{"formula": "RbVBr6", "sg": "C2/m", "case": "on the lattice of RbVCl6", "xc": "PBEsol+DMFT", "largest long-lived d-shell local moment in the paramagnetic state [μB]": 0.235, "instantaneous d-shell moment (maximum over sites) [μB]": 1.696, "quasiparticle mass renormalization": 1.200}
{"formula": "cubic RuNiCuGa", "sg": "F-43m", "xc": "PBEsol+DMFT", "largest long-lived d-shell local moment in the paramagnetic state [μB]": 0.236, "instantaneous d-shell moment (maximum over sites) [μB]": 1.463, "quasiparticle mass renormalization": 1.333}
{"formula": "TaV2Ge6", "sg": "C222", "case": "on the lattice of TaNb2Ge6", "xc": "PBEsol+DMFT", "largest long-lived d-shell local moment in the paramagnetic state [μB]": 0.392, "instantaneous d-shell moment (maximum over sites) [μB]": 1.973, "quasiparticle mass renormalization": 1.291}
{"formula": "tetragonal LaFeC", "sg": "P4/nmm", "xc": "PBEsol+DMFT", "largest long-lived d-shell local moment in the paramagnetic state [μB]": 0.252, "instantaneous d-shell moment (maximum over sites) [μB]": 1.730, "quasiparticle mass renormalization": 1.194}
{"formula": "rhombohedral lanthanum ferrite", "sg": "R-3c", "case": "+1.2% biaxial strain in the (0001) plane", "xc": "PBEsol+DMFT", "largest long-lived d-shell local moment in the paramagnetic state [μB]": 4.652, "instantaneous d-shell moment (maximum over sites) [μB]": 4.683}
{"formula": "Mg2Cu3S4Te", "sg": "R3m", "xc": "PBEsol+DMFT", "largest long-lived d-shell local moment in the paramagnetic state [μB]": 0.038, "instantaneous d-shell moment (maximum over sites) [μB]": 0.537, "quasiparticle mass renormalization": 1.030}
{"formula": "rhombohedral TaNb2Au6", "sg": "R-3m", "xc": "PBEsol+DMFT", "largest long-lived d-shell local moment in the paramagnetic state [μB]": 0.097, "instantaneous d-shell moment (maximum over sites) [μB]": 1.765, "quasiparticle mass renormalization": 1.082}
{"formula": "Mn2P", "sg": "P4/nmm", "xc": "PBEsol+DMFT", "remark": "not the ground state", "largest long-lived d-shell local moment in the paramagnetic state [μB]": 2.756, "instantaneous d-shell moment (maximum over sites) [μB]": 3.134}
{"formula": "tetragonal LaNi2P2", "sg": "I4/mmm", "case": "at 6 GPa", "xc": "PBEsol+DMFT", "largest long-lived d-shell local moment in the paramagnetic state [μB]": 0.029, "instantaneous d-shell moment (maximum over sites) [μB]": 0.977, "quasiparticle mass renormalization": 1.165}
{"formula": "Gd2Rh6BC", "sg": "Fm-3m", "xc": "PBEsol+DMFT", "largest long-lived d-shell local moment in the paramagnetic state [μB]": 0.096, "instantaneous d-shell moment (maximum over sites) [μB]": 1.232, "quasiparticle mass renormalization": 1.156}
{"formula": "orthorhombic Hf6Nb2VIn3", "sg": "Cmmm", "xc": "PBEsol+DMFT", "largest long-lived d-shell local moment in the paramagnetic state [μB]": 1.281, "instantaneous d-shell moment (maximum over sites) [μB]": 2.195, "quasiparticle mass renormalization": 1.513}
{"formula": "rhombohedral Ti2CuAl3", "sg": "R-3m", "case": "+1.5% biaxial strain in the (11-20) plane", "xc": "PBEsol+DMFT", "largest long-lived d-shell local moment in the paramagnetic state [μB]": 0.399, "instantaneous d-shell moment (maximum over sites) [μB]": 1.690, "quasiparticle mass renormalization": 1.312}
{"formula": "orthorhombic cobalt monoboride (CoB)", "sg": "Cmcm", "xc": "PBEsol+DMFT", "largest long-lived d-shell local moment in the paramagnetic state [μB]": 0.098, "instantaneous d-shell moment (maximum over sites) [μB]": 1.410, "quasiparticle mass renormalization": 1.310}
{"formula": "orthorhombic Zr2Mo2CN3", "sg": "Cmmm", "xc": "PBEsol+DMFT", "largest long-lived d-shell local moment in the paramagnetic state [μB]": 0.240, "instantaneous d-shell moment (maximum over sites) [μB]": 1.724, "quasiparticle mass renormalization": 1.196}
{"formula": "rhombohedral RhCuAl4", "sg": "R-3m", "xc": "PBEsol+DMFT", "largest long-lived d-shell local moment in the paramagnetic state [μB]": 0.000, "instantaneous d-shell moment (maximum over sites) [μB]": 1.053, "quasiparticle mass renormalization": 1.014}
{"formula": "tetragonal ZrNbN2", "sg": "P4/mmm", "xc": "PBEsol+DMFT", "largest long-lived d-shell local moment in the paramagnetic state [μB]": 0.142, "instantaneous d-shell moment (maximum over sites) [μB]": 1.607, "quasiparticle mass renormalization": 1.107}
{"formula": "cubic TiPd2In", "sg": "Fm-3m", "xc": "PBEsol+DMFT", "largest long-lived d-shell local moment in the paramagnetic state [μB]": 0.279, "instantaneous d-shell moment (maximum over sites) [μB]": 1.617, "quasiparticle mass renormalization": 1.224}
{"formula": "trigonal Nb2Mo2CN3", "sg": "P3m1", "xc": "PBEsol+DMFT", "largest long-lived d-shell local moment in the paramagnetic state [μB]": 0.069, "instantaneous d-shell moment (maximum over sites) [μB]": 1.685, "quasiparticle mass renormalization": 1.089}
{"formula": "ZrNbRu", "sg": "I4mm", "xc": "PBEsol+DMFT", "largest long-lived d-shell local moment in the paramagnetic state [μB]": 0.073, "instantaneous d-shell moment (maximum over sites) [μB]": 1.740, "quasiparticle mass renormalization": 1.095}
{"formula": "cubic V3W5", "sg": "Im-3m", "xc": "PBEsol+DMFT", "largest long-lived d-shell local moment in the paramagnetic state [μB]": 0.073, "instantaneous d-shell moment (maximum over sites) [μB]": 1.780, "quasiparticle mass renormalization": 1.090}
{"formula": "cubic Na2Rh", "sg": "Fm-3m", "xc": "PBEsol+DMFT", "largest long-lived d-shell local moment in the paramagnetic state [μB]": 0.965, "instantaneous d-shell moment (maximum over sites) [μB]": 1.056}
{"formula": "orthorhombic BaMn2Sb2", "sg": "Fmmm", "xc": "PBEsol+DMFT", "largest long-lived d-shell local moment in the paramagnetic state [μB]": 3.595, "instantaneous d-shell moment (maximum over sites) [μB]": 3.718}
{"formula": "awaruite (Ni3Fe)", "xc": "PBEsol+DMFT", "largest long-lived d-shell local moment in the paramagnetic state [μB]": 2.563, "instantaneous d-shell moment (maximum over sites) [μB]": 2.773}
{"formula": "tetragonal NiPdO2", "sg": "I4122", "xc": "PBEsol+DMFT", "largest long-lived d-shell local moment in the paramagnetic state [μB]": 1.809, "instantaneous d-shell moment (maximum over sites) [μB]": 1.870}
{"formula": "tetragonal CaFeMnGe2", "sg": "I-4m2", "xc": "PBEsol+DMFT", "largest long-lived d-shell local moment in the paramagnetic state [μB]": 2.893, "instantaneous d-shell moment (maximum over sites) [μB]": 3.216}
{"formula": "orthorhombic V2CN", "sg": "Amm2", "xc": "PBEsol+DMFT", "largest long-lived d-shell local moment in the paramagnetic state [μB]": 0.128, "instantaneous d-shell moment (maximum over sites) [μB]": 1.716, "quasiparticle mass renormalization": 1.186}
{"formula": "tetragonal VNO", "sg": "I41md", "xc": "PBEsol+DMFT", "largest long-lived d-shell local moment in the paramagnetic state [μB]": 0.040, "instantaneous d-shell moment (maximum over sites) [μB]": 1.516}
{"formula": "tetragonal MnOsSi4", "sg": "P4/mmm", "xc": "PBEsol+DMFT", "largest long-lived d-shell local moment in the paramagnetic state [μB]": 0.303, "instantaneous d-shell moment (maximum over sites) [μB]": 1.790, "quasiparticle mass renormalization": 1.255}
{"formula": "tetragonal SrFeCoP2", "sg": "I-4m2", "xc": "PBEsol+DMFT", "largest long-lived d-shell local moment in the paramagnetic state [μB]": 0.161, "instantaneous d-shell moment (maximum over sites) [μB]": 1.696, "quasiparticle mass renormalization": 1.227}
{"formula": "tetragonal Ca2PtNiGe2", "sg": "P-4m2", "xc": "PBEsol+DMFT", "largest long-lived d-shell local moment in the paramagnetic state [μB]": 0.157, "instantaneous d-shell moment (maximum over sites) [μB]": 0.987, "quasiparticle mass renormalization": 1.172}
{"formula": "cubic Ba2FeSbO6", "sg": "Fm-3m", "xc": "PBEsol+DMFT", "remark": "not the ground state", "largest long-lived d-shell local moment in the paramagnetic state [μB]": 4.705, "instantaneous d-shell moment (maximum over sites) [μB]": 4.733}
{"formula": "tetragonal dinickel boride (Ni2B)", "sg": "I4/mcm", "xc": "PBEsol+DMFT", "largest long-lived d-shell local moment in the paramagnetic state [μB]": 0.069, "instantaneous d-shell moment (maximum over sites) [μB]": 1.040, "quasiparticle mass renormalization": 1.363}